Formula & Symmetry & Case & Functional & Result & measured \\
\hline
BaAuSi (barium gold silicide) & No. 187 & - & r²SCAN & r2SCAN square-wire resistivity ρ (w = 8 nm, T = 300 K) 37.7 uOhm cm & - \\
ZrHfSe$_3$S$_3$ & No. 6 & - & HSE & calculated smallest direct band-gap energy E$_g$,dir 1.33 eV & - \\
AuTe2Cl & Cmcm & - & r²SCAN+rVV10 & density 7.59 g cm⁻³; formation energy with respect to competing phases -48 meV atom⁻¹; cohesive energy 2.88 eV per atom; DOS at the Fermi level 0.06 per eV per atom & - \\
Ti$_2$CuH$_2$ (titanium copper hydride) & No. 139 & - & r²SCAN & density 5.36 g cm⁻³; formation energy with respect to competing phases 53 meV atom⁻¹; cohesive energy 3.92 eV per atom; DOS at the Fermi level 0.48 per eV per atom & - \\
barium zincate & No. 152 & - & r²SCAN, of the electrons alone, at long wavelengths & optical index n 1.970; birefringence Δn 0.012 & - \\
CsRh$_2$P$_2$ (cesium rhodium phosphide) & No. 139 & wavelength: 633, thickness: 10 & r²SCAN+rVV10 & chroma C* 9; solar absorptance of a flat surface 62 %; daylight transmittance at a film thickness of 10 nm 43 %; width of the hyperbolic energy window 0.26 eV; polarization contrast in reflectance at 633 nm 2 points & - \\
tantalum carbide & No. 194 & - & phonons alone in PBEsol, at 300 K & electronic mean free path ℓ at room temperature 11.7 nm & - \\
intermetallic LuGa$_2$ & No. 74 & - & PBEsol with the coupling to phonons & γ 4.45 mJ/(mol K²) & - \\
Th$_3$OsRhSb$_3$ (thorium osmium rhodium antimonide) & No. 156 & - & r²SCAN & density 10.17 g cm⁻³; formation energy with respect to competing phases 79 meV atom⁻¹; cohesive energy 5.79 eV per atom & - \\
G-phase Ni$_{16}$Nb$_6$Ge$_7$ & - & - & r²SCAN & mean atomic volume 12.6 A^3/atom & - \\
A-type yttrium oxide & No. 164 & - & r²SCAN & static dielectric constant ε$_0$ 18.8 & Y2O3 (Ia-3): static permittivity = 15 (approximate value) \\
LaMo2Ru2Si2 & Cmmm & - & r²SCAN & density 8.03 g cm⁻³; DOS at the Fermi level 0.837 per eV per atom & - \\
Hg$_4$SbTe$_3$ & No. 215 & - & r²SCAN+rVV10 & magnetic moment per atom 0.00 Bohr magnetons per atom & - \\
Zr2SnSb3 & P-4m2 & - & r²SCAN & magnetic moment per atom 0.00 Bohr magnetons per atom & - \\
Al3Ge5Si2As2 & P-4m2 & - & a learned potential, at 300 K with vibrations, on a structure that the potential relaxed and DFT didn't & finite-temperature volume V at room temperature (MLIP, vibrations included) 22.37 A^3/atom & - \\
hexagonal GeSb2Te4 & R-3m & - & r²SCAN+rVV10 & effective hole mass m$_h$* along the direction of largest mass 0.64 m₀; splitting between the top two valence bands at the VBM 1.22 eV; smallest splitting between the lowest and next conduction bands near the conduction band minimum 0.00 eV; smallest energy separation to the next band among states near the valence band maximum 0.70 eV; p-type Fermi surface complexity factor N$_v$*K* 1.3 & - \\